When Ti on Hf's site next to interstitial O in monoclinic HfO2 in P21/c (charge -1, spin 1/2, about C1 symmetry, nucleus: Hf with 8 O at 2.06 to 2.31 Å, 2.18 Å from the atom with the most spin) is calculated with r2SCAN on HSE06 geometries (remark: this charge is never the stable one; the isotropic part lacks core polarization), the isotropic ¹⁷⁷Hf hyperfine coupling a is -18.8 MHz and the axial ¹⁷⁷Hf hyperfine coupling b (A∥ = a + 2b) is -0.68 MHz.